Within r2SCAN, a Zr₂Co₃Ga(101̄2) slab (P6₃/mmc) is found to have an adsorption energy of H by r2SCAN of -0.84 eV, an adsorption energy of N by r2SCAN of -1.92 eV and an adsorption energy of H less that of N by r2SCAN of 1.08 eV.
a Ti₇MoN₈(100) slab (Fm3̄m) (slab: large) was studied in r2SCAN, where its adsorption energy of H by r2SCAN equals -0.51 eV, its adsorption energy of OH by r2SCAN equals -1.00 eV and its adsorption energy of H less that of OH by r2SCAN equals 0.48 eV.
a hexagonal zirconium monoxide(101̄1) slab (slab: large) was studied in r2SCAN, where its adsorption energy of H by r2SCAN equals -0.90 eV.
Within r2SCAN, a Mn₂CoAl(110) slab (F4̄3m) is found to have an adsorption energy of H by r2SCAN of -0.72 eV, an adsorption energy of S by r2SCAN of -2.57 eV and an adsorption energy of H less that of S by r2SCAN of 1.84 eV.
Nb₃Ni₂ (I4/mmm) was studied in r2SCAN (remark: −0.65 eV on another face), where its adsorption energy of H by r2SCAN equals -1.12 eV.
The (130) surface of Pd3Ge2 (Cmcm) was studied in r2SCAN, where its adsorption energy of H by r2SCAN equals -0.10 eV, its adsorption energy of CO by r2SCAN equals -0.962 eV and its adsorption energy of H less that of CO by r2SCAN equals 0.86 eV.
a MnNi₄Zn₃(201) slab (P4/mmm) (slab: large) was studied in r2SCAN, where its adsorption energy of H by r2SCAN equals -0.812 eV, its adsorption energy of CO by r2SCAN equals -1.77 eV and its adsorption energy of H less that of CO by r2SCAN equals 0.96 eV.
an α2-trititanium aluminide(0001) slab was studied in r2SCAN, where its adsorption energy of H by r2SCAN equals -1.42 eV.
a Li₃LaPt₂(001) slab (C2/m) was studied in r2SCAN, where its adsorption energy of H by r2SCAN equals -0.58 eV, its adsorption energy of CO by r2SCAN equals -1.483 eV and its adsorption energy of H less that of CO by r2SCAN equals 0.90 eV.
Within r2SCAN, a Mn₂Co₄GaGe(112̄0) slab (R3̄m) is found to have an adsorption energy of H by r2SCAN of -1.01 eV, an adsorption energy of N by r2SCAN of -1.11 eV and an adsorption energy of H less that of N by r2SCAN of 0.10 eV.
a Ta₃Cu₂(001) slab (I4/mmm) (slab: large) was studied in r2SCAN, where its adsorption energy of H by r2SCAN equals -0.70 eV.
Within r2SCAN, the (101) surface of Ti11O18 (P1) is found to have an adsorption energy of H by r2SCAN of -0.136 eV.
a Pd₃Pt₂Sb(131) slab (Cmmm) was studied in r2SCAN, where its adsorption energy of H by r2SCAN equals -0.65 eV, its adsorption energy of CO by r2SCAN equals -1.923 eV and its adsorption energy of H less that of CO by r2SCAN equals 1.27 eV.
a Fe₂CoPt₅(112) slab (P4/mmm) (slab: large) was studied in r2SCAN, where its adsorption energy of H by r2SCAN equals -0.47 eV, its adsorption energy of OOH by r2SCAN equals 3.511 eV and its adsorption energy of H less that of OOH by r2SCAN equals -3.98 eV.
Within r2SCAN, a Ti₄MoCo(010) slab (Cmmm) is found to have an adsorption energy of H by r2SCAN of -0.75 eV, an adsorption energy of N by r2SCAN of -3.71 eV and an adsorption energy of H less that of N by r2SCAN of 2.96 eV.
Within r2SCAN, the (10-11) surface of HfTi2 (P6/mmm) is found to have an adsorption energy of H by r2SCAN of -1.23 eV, an adsorption energy of S by r2SCAN of -3.79 eV and an adsorption energy of H less that of S by r2SCAN of 2.57 eV.
Within r2SCAN, a Dy₂Rh₃Si₅(001) slab (C2/c) is found to have an adsorption energy of H by r2SCAN of -0.34 eV, an adsorption energy of CO by r2SCAN of -1.53 eV and an adsorption energy of H less that of CO by r2SCAN of 1.19 eV.
Within r2SCAN, a Lu₂Ni₂Zn(001) slab (Immm) (slab: large) is found to have an adsorption energy of H by r2SCAN of -0.49 eV.
Within r2SCAN, a CoIr₈(301) slab (I4/mmm) is found to have an adsorption energy of H by r2SCAN of -0.565 eV.
a Ta₈Ir(110) slab (I4/mmm) was studied in r2SCAN, where its adsorption energy of H by r2SCAN equals -1.17 eV.
Within r2SCAN, a ZrGeSi(021) slab (Cmcm) (slab: large) is found to have an adsorption energy of H by r2SCAN of -0.19 eV, an adsorption energy of Cl by r2SCAN of -1.19 eV and an adsorption energy of H less that of Cl by r2SCAN of 1.00 eV.
Within r2SCAN, the (001) surface of Ti2AlGe3 (Amm2) is found to have an adsorption energy of H by r2SCAN of 0.31 eV, an adsorption energy of OH by r2SCAN of -0.413 eV and an adsorption energy of H less that of OH by r2SCAN of 0.73 eV.
Within r2SCAN, a TiTa₂B₂(110) slab (P4/mbm) (slab: large) is found to have an adsorption energy of H by r2SCAN of -1.335 eV.
Within r2SCAN, a GdCo₃Ga₂(303̄1) slab (P6/mmm) is found to have an adsorption energy of H by r2SCAN of -0.89 eV, an adsorption energy of O by r2SCAN of -1.91 eV and an adsorption energy of H less that of O by r2SCAN of 1.02 eV.